DFT results

Calculations on (V_O + F) near the interface of amorphous Al2O3 with overlying orthorhombic Hf0.5Zr0.5O2(100) (in the amorphous Al2O3, 0.0 Å away from interface 1) with r²SCAN (remark: one site in one model; a lower structure may be missing; not checked against measurements) yield a binding energy (positive if bound) relative to a free F atom (Fermi level at the VBM of orthorhombic Hf0.5Zr0.5O2) of 3.47 eV and a binding energy (positive if bound) relative to a free F atom (Fermi level at mid-gap of orthorhombic Hf0.5Zr0.5O2) of 5.69 eV.
Calculations on a V_N–F complex near the Si(001)/Si3N4 interface (in the amorphous Si3N4, 3.7 Å away from interface 1) with r²SCAN (remark: one site in one model; not checked against measurements) yield an energy released on binding a free F atom, with the defect in charge state +1 both before and after of 4.30 eV, an energy released on binding a free F atom, with the defect in charge state 0 both before and after of 5.28 eV, a BE relative to gas-phase atomic F (E_F − E_V = 0 in Si, positive = favorable binding) of 5.13 eV, a BE relative to gas-phase atomic F (E_F = (E_C + E_V)/2 of Si, positive = favorable binding) of 5.28 eV and an energy required to remove F as a free atom with E_F at the bottom of the Si conduction band of 5.03 eV.